First-principles data

| Formula | Symmetry | Case | Method | Density of states within about 0.2 eV of the Fermi level [states/eV per atom] |
|---|---|---|---|---|
| monoclinic AlCa2Zn3(010) surface | No. 8 | film 6.7 angstroms in thickness | SOGGA | 0.677 |